crystal	symmetry	theory	remark	result	measured
GeSi2As3	C2/m	HSE06 hybrid DFT	-	high-frequency relative permittivity 9.90; refractive index 3.15; n_max − n_min 0.474; normal-incidence reflectivity from ε∞ 0.268; electronic dipole polarizability 24.8 Å³ per formula unit	-
Ca2Cr2O7	P-1	HSE06 hybrid DFT	-	high-frequency relative permittivity 3.90; refractive index 1.97; n_max − n_min 0.209; normal-incidence reflectivity from ε∞ 0.107; electronic dipole polarizability 16.6 Å³ per formula unit	-
RhV3S6	P-1	HSE06 hybrid DFT	-	high-frequency relative permittivity 14.6; refractive index 3.82; n_max − n_min 0.591; normal-incidence reflectivity from ε∞ 0.342; electronic dipole polarizability 32.7 Å³ per formula unit	-
Rb2CoS2	Ibam	HSE06 hybrid DFT	-	high-frequency relative permittivity 3.78; refractive index 1.94; n_max − n_min 0.233; normal-incidence reflectivity from ε∞ 0.103; electronic dipole polarizability 15.8 Å³ per formula unit	-
AuS	C2/m	HSE06 hybrid DFT	-	high-frequency relative permittivity 9.66; refractive index 3.11; n_max − n_min 1.201; normal-incidence reflectivity from ε∞ 0.263; electronic dipole polarizability 7.64 Å³ per formula unit	-
K2HgSnSe4	I-42m	r²SCAN and r²SCAN+rVV10	-	high-frequency relative permittivity 5.95; vibrational part of the static dielectric constant 4.57; refractive index 2.44; n_max − n_min 0.480; normal-incidence reflectivity from ε∞ 0.175; electronic dipole polarizability 33.3 Å³ per formula unit	-
trihafnium tetranitride	R-3m	HSE06 hybrid DFT	-	high-frequency relative permittivity 8.06; refractive index 2.84; n_max − n_min 0.187; normal-incidence reflectivity from ε∞ 0.230; electronic dipole polarizability 14.1 Å³ per formula unit	-
Ba7SrTi8O24	I4mm	r2SCAN meta-GGA	has imaginary modes	high-frequency relative permittivity 5.46; refractive index 2.34; n_max − n_min 0.142; normal-incidence reflectivity from ε∞ 0.161; electronic dipole polarizability 73.4 Å³ per formula unit; highest polar LO phonon frequency 770 cm-1	-
InSnAsSe	P3m1	r²SCAN and r²SCAN+rVV10	-	high-frequency relative permittivity 11.1; vibrational part of the static dielectric constant 2.08; refractive index 3.33; n_max − n_min 0.125; normal-incidence reflectivity from ε∞ 0.290; electronic dipole polarizability 21.4 Å³ per formula unit	-
AgAsO3	R-3	HSE06 hybrid DFT	-	high-frequency relative permittivity 4.01; refractive index 2.00; n_max − n_min 0.007; normal-incidence reflectivity from ε∞ 0.111; electronic dipole polarizability 7.12 Å³ per formula unit	-
CaNb4O11	P6322	r2SCAN meta-GGA	-	high-frequency relative permittivity 5.51; vibrational part of the static dielectric constant 155; refractive index 2.35; n_max − n_min 0.071; normal-incidence reflectivity from ε∞ 0.162; electronic dipole polarizability 29.6 Å³ per formula unit	-
Zn2WO4	C2/c	HSE06 hybrid DFT	-	high-frequency relative permittivity 5.87; refractive index 2.42; n_max − n_min 0.235; normal-incidence reflectivity from ε∞ 0.173; electronic dipole polarizability 13.8 Å³ per formula unit	-
GaAlP2	R3m	r2SCAN meta-GGA	-	high-frequency relative permittivity 8.34; vibrational part of the static dielectric constant 2.12; refractive index 2.89; n_max − n_min 0.013; normal-incidence reflectivity from ε∞ 0.236; electronic dipole polarizability 13.8 Å³ per formula unit	-
Cu2VO3(PO4)	Cm	r²SCAN and HSE06	-	high-frequency relative permittivity 3.69; vibrational part of the static dielectric constant 4.55; refractive index 1.92; n_max − n_min 0.203; normal-incidence reflectivity from ε∞ 0.099; electronic dipole polarizability 14.9 Å³ per formula unit	-
K2MnTe2	Ibam	HSE06 hybrid DFT	-	high-frequency relative permittivity 4.24; refractive index 2.06; n_max − n_min 0.171; normal-incidence reflectivity from ε∞ 0.120; electronic dipole polarizability 22.0 Å³ per formula unit	-
sodium triniobate	Ibam	r2SCAN meta-GGA	-	high-frequency relative permittivity 5.69; vibrational part of the static dielectric constant 38.4; refractive index 2.39; n_max − n_min 0.038; normal-incidence reflectivity from ε∞ 0.167; electronic dipole polarizability 19.5 Å³ per formula unit	-
Ca4BiAsO	I4mm	r2SCAN meta-GGA	-	high-frequency relative permittivity 7.69; vibrational part of the static dielectric constant 10.9; refractive index 2.77; n_max − n_min 0.093; normal-incidence reflectivity from ε∞ 0.221; electronic dipole polarizability 28.7 Å³ per formula unit	-
La3CoSiS7	P63	HSE06 hybrid DFT	-	high-frequency relative permittivity 6.32; refractive index 2.51; n_max − n_min 0.018; normal-incidence reflectivity from ε∞ 0.186; electronic dipole polarizability 40.7 Å³ per formula unit	-
FeZrF6	P-1	HSE06 hybrid DFT	-	high-frequency relative permittivity 2.14; refractive index 1.46; n_max − n_min 0.016; normal-incidence reflectivity from ε∞ 0.035; electronic dipole polarizability 8.14 Å³ per formula unit	-
CaLu2O4	Pnma	HSE06 hybrid DFT	-	high-frequency relative permittivity 3.76; refractive index 1.94; n_max − n_min 0.053; normal-incidence reflectivity from ε∞ 0.102; electronic dipole polarizability 10.5 Å³ per formula unit	-
MgNb2O4	Pbcm	HSE06 hybrid DFT	-	high-frequency relative permittivity 7.87; refractive index 2.81; n_max − n_min 1.328; normal-incidence reflectivity from ε∞ 0.225; electronic dipole polarizability 13.2 Å³ per formula unit	-
yttrium oxide fluoride	P21/c	HSE06 hybrid DFT	-	high-frequency relative permittivity 2.93; refractive index 1.71; n_max − n_min 0.105; normal-incidence reflectivity from ε∞ 0.069; electronic dipole polarizability 3.98 Å³ per formula unit	YOF (orthorhombic): refractive index 1.76 (at 589 nm)
In2Te2S	I41md	HSE06 hybrid DFT	-	high-frequency relative permittivity 5.54; refractive index 2.35; n_max − n_min 0.058; normal-incidence reflectivity from ε∞ 0.163; electronic dipole polarizability 28.6 Å³ per formula unit	-
Sr2PtSnO6	P21/c	HSE06 hybrid DFT	-	high-frequency relative permittivity 5.01; refractive index 2.24; n_max − n_min 0.012; normal-incidence reflectivity from ε∞ 0.146; electronic dipole polarizability 17.5 Å³ per formula unit	-